r²SCAN + SOC predicts that Mn2AuGe2 in Pmma has a magnetocrystalline anisotropy K of 0.77 MJ/m³, a MCA energy of 0.20 meV per magnetic atom, a μ₀H_a of 4.3 T, a dimensionless magnetic hardness (κ) of 2.21 and a theoretical maximum energy product of 39 kJ/m³.
r²SCAN with HSE06 band edges predicts that Hf on Si's site in BaHfSi3O9 in P-6c2 (in the growth that favours it most) has an E_f(q = +1, EF = E_VBM) of 0.96 eV, an E_f(q = 0, EF = E_VBM) of 1.90 eV, an E_f(q = -1, EF = E_VBM) of 8.11 eV and an E_f(q = -2, EF = E_VBM) of 13.77 eV.
r²SCAN + SOC gives CoIrGa2 in P4/mmm a magnetocrystalline anisotropy K of 4.37 MJ/m³ and a MCA energy of 1.4 meV per magnetic atom.
r²SCAN + SOC predicts that vanadium(II) oxide (VO) in Pmmn has a magnetocrystalline anisotropy K of 0.091 MJ/m³ and a MCA energy of 0.011 meV per magnetic atom.
DFT-HSE06 gives NaSr2AmTi4O12 in P-42m a theoretical band gap of 2.95 eV.
DFT-r2SCAN predicts that the 193Ir Mössbauer spectrum of Ca2MnIr3 in R-3m has an electric field gradient Vzz at Ir of -23.9 ×10²¹ V/m².
DFT-r2SCAN gives calcite calcium carbonate (absolute temperature 300 K) a κL,a of 3.7 W/m-K, a lattice thermal conductivity along [010] of 3.7 W/m-K and a LTC along the c-axis of 4.0 W/m-K. In experiments on it, the thermal conductivity is 0.0466 W/(cm K), or 4.66 W/(m K) (calcite, single crystal, in the basal plane, 273.2 K) and the thermal conductivity is 5.5 W/(m K) (calcite, along c, 273 K).
r²SCAN + SOC gives MoMnAlC in P-3m1 a mL(Mn) with spins along the c direction of 0.021 Bohr magnetons and an orbital moment μL of Mn for spins parallel to the a axis of 0.018 Bohr magnetons.
r²SCAN+rVV10 gives Y6OsCl10 in P-1 a volume of 27.3 Å^3/atom.
r²SCAN+rVV10 with HSE06 band edges gives R-3m Ge4As2Te7(0001) on P63/m Ba4Ta2O9(0001) (remark: this method missed its lab check) a conduction band offset ΔEc (positive if lower in Ba4Ta2O9) of -4.92 eV.
r²SCAN+rVV10 gives CsEuHgTe3 in Cmcm an electric field gradient Vzz at Eu of -2.08 ×10²¹ V/m² and an EFG asymmetry (Eu) of 0.86.
DFT-r2SCAN predicts that YMgZn3 in Cmcm has a second-order elastic constant C66 of 16.5 GPa.
HSE06 + SOC predicts that p-type carriers in Ca3Sn2O7 in Cmcm has a maximum power factor per unit relaxation time (PF/τ) at 300 K of 7.0 ×10¹⁰ W/(m K² s), a maximum power factor per unit relaxation time (PF/τ) at 600 K of 15 ×10¹⁰ W/(m K² s) and a maximum power factor per unit relaxation time (PF/τ) at 900 K of 21 ×10¹⁰ W/(m K² s).
DFT-HSE06 predicts that Ru_Ge in germanium (Ge) (remark: further charges may be stable) has a ZPL (h⁺ capture at q = -1) of 0.57 eV, a relaxation energy E_rel (hole capture, initial charge -1) of 0.22 eV, a mean phonon energy Eph for capture of a hole by the -1 charge state of 22 meV, a lower limit of the Huang-Rhys parameter for hole capture at q = -1 of 10.2, a classical hole capture barrier (q = -1) of 0.13 eV and a PL band maximum ħω_max for radiative capture of a VBM hole in charge state -1 of 0.34 eV.
r²SCAN+rVV10 predicts that La8As3P4 in C2/m has a spin polarisation at the Fermi level of -2 %.
DFT-HSE06 predicts that BaNiNpS3 in Cmcm has a theoretical band gap of 0.26 eV.
r²SCAN + SOC predicts that CrFe2C in Pnma has a mL(Cr) with spins along the c direction of -0.010 Bohr magnetons and an orbital moment μL of Fe for spins parallel to the a axis of 0.045 Bohr magnetons.
DFT-r2SCAN gives CaLa3Pt3 in R-3 a maximum lanthanum nuclear quadrupole resonance (NQR) frequency of 3.43 MHz, an electric field gradient Vzz at Pt of -17.1 ×10²¹ V/m² and an EFG asymmetry (Pt) of 0.77.
DFT-r2SCAN predicts that WCr4Ir in F-43m has a min E(other magnetic orders) − min E(altermagnetic orders) of 0.8 meV per magnetic atom.
DFT-r2SCAN gives recoil-free γ-ray resonance absorption by iridium-193 in Ti3RuIr2 in P4/mmm a quadrupole splitting (QS) at the Ir site of -0.18 mm/s, an electric field gradient Vzz at Ir of -1.18 ×10²¹ V/m² and an EFG asymmetry (Ir) of 0.00.
DFT-r2SCAN gives Cu2P7 in C2/m a m*_pol (electron) of 0.87 m_0.
DFT-r2SCAN gives the 193Ir Mössbauer spectrum of Sc3Ir2PdSn3 in P-62m a quadrupole splitting (QS) at the Ir site of 5.15 mm/s, an electric field gradient Vzz at Ir of 33.4 ×10²¹ V/m² and an EFG asymmetry (Ir) of 0.00.
DFT-r2SCAN predicts that In8Ga5Sn in I-4 has a ΔE_hull of 109 meV atom⁻¹.
r²SCAN + SOC predicts that MnPt9Zn2 in P4/mmm has a magnetocrystalline anisotropy K of -0.58 MJ/m³.
r²SCAN+rVV10 gives Ba2Cu2Si in R-3m a N(EF) of 0.29 per eV per atom and a bare linear specific-heat coefficient γb of 3.45 mJ/(mol K²).
r²SCAN with HSE06 band edges predicts that N on O's site in LiTaO2 in P63/mmc (in the growth that favours it most) (remark: further charges may be stable) has a formation energy (EF = Eg/2) of 0.17 eV.
r²SCAN+rVV10 shifted to the HSE06 gap gives Cs2CuAuCl6 in I4/mmm an index of refraction n for 589 nm light of 1.30.
HSE06 + SOC gives conduction electrons in CaIn2P2 in P63/mmc a Seebeck coefficient α for a doping density of 1e+18/cm³ at 600 K of -547 uV/K, a Seebeck coefficient α for a doping density of 1e+19/cm³ at 600 K of -353 uV/K, a Seebeck coefficient α for a doping density of 1e+20/cm³ at 600 K of -191 uV/K and a Seebeck coefficient α for a doping density of 1e+21/cm³ at 600 K of -95 uV/K.
r²SCAN+rVV10 gives Rb2Au2PaTe4 in C2/m an EFG asymmetry (Rb) of 0.88, an electric field gradient Vzz at Au of 40.9 ×10²¹ V/m² and an EFG asymmetry (Au) of 0.29.
r²SCAN+rVV10 predicts that recoil-free γ-ray resonance absorption by iridium-193 in Sr2RhIrGe2 in Ibam has a quadrupole splitting (QS) at the Ir site of 0.94 mm/s, an electric field gradient Vzz at Ir of 5.80 ×10²¹ V/m² and an EFG asymmetry (Ir) of 0.54.
DFT-r2SCAN gives EuHfGe2O7 in C2 a 4f-projected electron count per Eu site in the occupied bands of 6.9.
DFT-r2SCAN gives Ba2Au2Zn15 in R-3m an electric field gradient Vzz at Au of 10.3 ×10²¹ V/m², an EFG asymmetry (Au) of 0.00, a magnitude of the Au quadrupole coupling constant of 137 MHz and a maximum gold nuclear quadrupole resonance (NQR) frequency of 68.4 MHz.